Calculated properties

low-cristobalite SiO₂(101) carrying 4.9 single (Q³) SiOH groups per 100 Å², reaction O-H* + SiH3(NsBu2) → O-SiH2(NsBu2)* + H2 (first ligand exchange; NsBu2 = di-sec-butylamido), computational cell spanning 1.63 nm^2 by transition-state theory on HSE06-D3(BJ)//r2SCAN+rVV10 (remark: r2SCAN+rVV10 missed its lab check on barriers) => log10 of the rate constant (s⁻¹) for reaction from the adsorbed state at 100 °C -7.9, log10 of the rate constant (s⁻¹) for reaction from the adsorbed state at 200 °C -3.7, log10 of the rate constant (s⁻¹) for reaction from the adsorbed state at 300 °C -0.9, log10 of the rate constant (s⁻¹) for reaction from the adsorbed state at 400 °C 1.0
A-lanthana, complex formed by a N atom occupying an O lattice site and a Zr atom occupying a La lattice site, charge +1, spin 1/2, on the O site with 6 La at a mean 2.73 Å, about C1 symmetry, nucleus: O with 1 Zr at 2.13 Å and 3 La at 2.46 to 2.58 Å, 2.65 Å from the atom with the most spin by PBEsol on HSE06 geometries (remark: this charge is never the stable one) => ¹⁷O Fermi contact term -17.0 MHz, anisotropic ¹⁷O hyperfine coupling constant b (A∥ = a + 2b) -16.3 MHz, ¹⁷O NQCC -1.51 MHz, spin-up minus spin-down electron count in the atom's Voronoi cell 0.106 electrons
bare Cu(100), reaction N2H4 → NH2* + NH2* (dissociative adsorption), 1.01 nm² cell by transition-state theory on rev-vdW-DF2//r2SCAN+rVV10 (remark: r2SCAN+rVV10 missed its lab check on barriers) => log10(rate/s⁻¹) per free site from the gas at 1 Torr, 200 °C 4.7, log10(rate/s⁻¹) per free site from the gas at 1 Torr, 300 °C 4.4, log10(rate/s⁻¹) per free site from the gas at 1 Torr, 400 °C 4.2, log10 of the rate constant in s⁻¹ from the adsorbed state at 100 °C 4.6, log10 of the rate constant in s⁻¹ from the adsorbed state at 200 °C 6.6, log10 of the rate constant in s⁻¹ from the adsorbed state at 300 °C 7.9
RuCl₂(CO)₃* → RuCl(CO)₃* + Cl* on Ru(0001) with 3.9 × 10¹⁴ Cl atoms/cm² present beforehand, periodic surface cell of 1.02 square nanometres by r2SCAN+rVV10//rev-vdW-DF2 (remark: the same calculation in rev-vdW-DF2 missed its lab check on clean surfaces' barriers; any barrier to entering the layer is left out) => apparent activation barrier, referenced to the gas-phase reactant -4.26 eV
P substituting for Ir at the coincidence interface of IrAl(110) with Ta-terminated WC-type TaN(0001), one solute atom per 1.14 nm², matched at 9:16 surface cells, rotated by 5.9°, TaN strained by -0.4% and -4.2% by RPBE (remark: the same calculation in r2SCAN missed its lab check; an idealized interface, with no sites tried inside the TaN; the conductor would break within itself first) => solute-induced change in the work of separation per solute atom in the Rice-Wang model, solute on the IrAl side after fracture (negative = embrittling) -0.33 eV
m-zirconium dioxide, complex formed by a C atom occupying an O lattice site and a Ti atom occupying a Zr lattice site, charge +1, spin 1/2, on the O site with 3 Zr at a mean 2.09 Å, about C1 symmetry, nucleus: Zr with 7 O at 2.03 to 2.38 Å, 3.16 Å from the atom with the most spin by PBEsol on HSE06 geometries (remark: not checked against measurements; this charge is never the stable one) => C_Q(⁹¹Zr) -42.2 MHz
gaseous P(NEtMe)2, name: bis(ethylmethylamido)phosphorus by ωB97M-V//ωB97X-D3(BJ) (remark: not checked against measurements) => adiabatic electron affinity 0.59 eV
calcium-doped GaAs (F-43m) with a dopant concentration of 3.4×10²⁰ atoms/cm³ (1.56% of the gallium replaced), periodic neutral impurities, r2SCAN lattice of the undoped host, spin-orbit coupling neglected by LAK on r2SCAN geometries (remark: the same calculation in HSE06 missed its lab check) => optical band gap widening 0.215 eV
the reaction CH2C* → CHC* + H* on Mo/Si-terminated tetragonal MoSi2(110) by RPBE//rev-vdW-DF2 (remark: a much lower path may exist) => activation energy (E_a) relative to the adsorbed reactant state 1.69 eV
surface reaction N₂H₄(ads) → 2 NH₂(ads) on Mo(321) with (CH₃)₃CN preadsorbed at a coverage of 3.0 nm⁻², periodic surface cell of 1.67 square nanometres by harmonic transition-state theory on r2SCAN+rVV10//rev-vdW-DF2 (remark: the same calculation in rev-vdW-DF2 missed its lab check on clean surfaces' barriers; the layer has a lower arrangement that the search missed; the layer rearranges into a higher form than its reference, and a lower one may exist; the search may have missed a lower arrangement of the layer; any barrier to entering the layer is left out) => common logarithm of the reaction probability per surface collision from the gas phase at 300 °C, layer blocking not included 0.0
Si(111) with a monolayer of F (one on each outermost Si atom), etch step (*Si)2SiF2 + Br2(g) → (*Si)SiBrF2 + *SiBr (Br2 breaking the Si-Si back bond; once the site has reacted with 1 F2), lateral cell size: 1.15 nm² by RPBE//r2SCAN+rVV10 (remark: not checked against measurements; an adsorbed atom starts beneath the surface; other bonds change too) => ΔE (separated reactants → product) -0.16 eV, net energy change from non-interacting reactants to product at the preferred site among those tested -0.18 eV
4H-silicon carbide in P6₃mc, complex formed by a Mg atom occupying a Si lattice site and a P atom occupying a C lattice site, 4H polytype, charge +1, spin 1, on the quasi-cubic site of C and the quasi-cubic site of Si, about Cs symmetry, nucleus: Si with 4 C at 1.85 to 1.88 Å, 1.85 Å from the atom with the most spin, mean of 2 alike, the higher in isotropic coupling's size of 2 such by PBEsol on HSE06 geometries => spin-up minus spin-down electron count in the atom's Voronoi cell 0.008 electrons
MoNBr₂(a) + H(a) → MoNBr(a) + HBr(a) step on a β-Mo₂N(001) slab with both Mo and N in the terminating layer by harmonic transition-state theory on optB88-vdW//rev-vdW-DF2 (remark: the same calculation in rev-vdW-DF2 missed its lab check on barriers; no saddle, and the path may rise further) => log10 of the forward rate coefficient in s⁻¹ per surface site at 200 °C, for unit coverages of the reactants -11.7, log10 of the forward rate coefficient in s⁻¹ per surface site at 300 °C, for unit coverages of the reactants -7.2, log10 of the forward rate coefficient in s⁻¹ per surface site at 400 °C, for unit coverages of the reactants -4.1, log10 of the reverse rate constant in s⁻¹ at 300 °C, per site at unit coverages 7.4
a shorted capacitor of tetragonal (P4mm) PbTiO3 (001) on SrO-ended SrRuO3(001) and under Ag(001), 17 cation planes thick, ending in TiO2, cubic perovskite SrRuO3 and fcc Ag strained to fit the film, abrupt single-domain model, polarized away from the top interface, reached by spontaneous reversal from the opposite polarity by TASK on r2SCAN+rVV10 geometries (remark: the same calculation in HSE06 missed its lab check; the top electrode is strained by up to 5.0%; sensitive to the k-mesh; carriers spilled into the film in r2SCAN+rVV10, so barriers and fields reflect a pinned band edge, not the interface) => Schottky barrier for electrons Φ_Bn (P away from the contact) 1.05 eV, electron Schottky barrier height with polarization pointing toward the interface -0.32 eV, Schottky barrier for holes Φ_Bp (P away from the contact) 1.43 eV, depth of the valence-band maximum below the electrode Fermi level (P toward the interface) 2.81 eV
reaction Hf(MeCp)2N* + H* → Hf(MeCp)N* + MeCpH* on Hf/N-terminated HfN(100), MeCpH: 1-methylcyclopentadiene by rev-vdW-DF2 (remark: the saddle is only one stage's, and another may be higher; the barrier may be far too high, as the path may not begin at the reactant's lowest pose; DFT didn't follow the whole path) => length of the breaking Hf-C bond in the transition state 3.26 Å, carbon-hydrogen distance in the activated complex (bond being formed) 1.10 Å, imaginary frequency of the transition state (magnitude, rigid slab) 103 cm-1, net charge on the adsorbate at the saddle point (Bader partitioning) -1.76 e, ΔE_ZPE‡ for the forward reaction 0.11 eV
RuAl(110)-supported Re_6 cluster (bare support), minimum-energy configuration found, non-reacted with the surface by RPBE (remark: the same calculation in r2SCAN+rVV10 missed its lab check) => energy gain per atom on clustering of isolated adatoms (positive if clustering is favourable) 0.90 eV, dissociation energy for loss of one atom as an isolated adatom 1.49 eV, E/atom above the bulk metal 1.28 eV, per-atom atomisation energy of the adsorbed cluster into gas-phase atoms, leaving the clean slab 5.77 eV, E_frag (4 + 2 atoms, fragments adsorbed) 1.40 eV, E_frag (3 + 3 atoms, fragments adsorbed) 2.56 eV
otherwise clean 2×1 surface of fully strained Si₀.₅Ge₀.₅(001) on Si, in-plane strain −2.0%, reaction SbH* → Sb* + H* (decomposition of an adsorbed fragment; the group's H moves to a surface Ge atom that is bonded to its site) bridging neighbouring atoms of two dimers in one row (Si and Si), 2.36 nm² simulation cell by r2SCAN+rVV10 (remark: one random arrangement of the alloy; the reference surface relaxed to a lower form) => TS distance between the H and Ge atoms that become bonded 1.86 Å, TS bond length of the Sb–H bond that is cleaved 1.98 Å, lower-bound estimate of the transition structure's imaginary frequency 261 cm-1
Ge in Fd-3m, Fe on Ge's site at the perfect screw dislocation, Burgers vector 1/2⟨110⟩, line along ⟨110⟩, core structure: glide set, reconstructed with a double period, one defect per 16.1 Å of line by r2SCAN (remark: not checked against measurements) => ε(0/-1) − E_VBM in the bulk 0.04 eV
elementary step cyclo[CH₂CH₂CHCHCH]* → CpH* + H* over Ir(100) by optB88-vdW//rev-vdW-DF2 (remark: not checked against measurements) => surface reaction energy ΔE, each adsorbate in its own cell -0.76 eV
h-BN in P63/mmc, C on N's site next to Mg on B's site, at the measured lattice, charge 0, atom: C with 2 B at 1.47 Å and 1 Mg at 2.11 Å, part of the defect by HSE06 ΔSCF on r2SCAN geometries (remark: such values missed their lab check) => C 1s core-level shift with respect to C_N in the -1 charge state 4.12 eV
unpassivated a-InGaZnO₄ surface, reaction TiCl4 → TiCl3* + Cl* (dissociative adsorption), computational cell spanning 1.16 nm^2 by r2SCAN+rVV10 (remark: one patch of a glass that a learned potential made) => ΔZPE (adsorbed reactants → transition state) 0.00 eV, change in zero-point energy from the separated reactants to the transition state 0.03 eV, ΔE_ZPE for reactant adsorption before reaction 0.03 eV, ZPVE correction to the reaction energy from separated reactants to the product 0.04 eV
silicon-doped InSb (F-43m) with a dopant concentration of 4.5×10²⁰ atoms/cm³ (3.12% of the antimony replaced), neutral dopants in a periodic supercell, lattice constants fixed at the undoped r2SCAN+rVV10 values, without SOC by HSE06 on r2SCAN geometries (remark: not checked against measurements) => rigid-band E_V − E_F of the undoped host at the same hole density 0.203 eV, DOS at the Fermi level in the rigid-band approximation (undoped host, same hole density) 3.5e+21 per eV per cm³
the reactant complex of the gas-phase abstraction RuF5 + CH3 → RuF4 + CH3F, quintet by PW6B95-D3(BJ)//ωB97X-D3(BJ) (remark: not checked against measurements) => 298 K enthalpy referenced to the isolated reactants -96.4 kJ mol⁻¹
the aqueous cleavage of the In-N bond of In(OH)2(H2O)-NH2 (a cluster model of InN) by acid hydrolysis with H3O⁺, 3 further explicit waters, etchant at 1 mol/L, hydrolysis by r2SCAN-D4/SMD//B3LYP-D4 (remark: this method missed its lab check; the metal has fewer neighbors than in many solids, so may react far more easily than its film; the metal may hold too few waters; ωB97M-V's barriers on metals are below measured ones) => Gibbs free energy of activation ΔG‡ at 25 °C for the greatest climb from the reactants or any previously reached minimum 57.9 kJ mol⁻¹, log10 of the per-bond transition state theory rate in s⁻¹ at 25 °C in 1 M etchant 2.7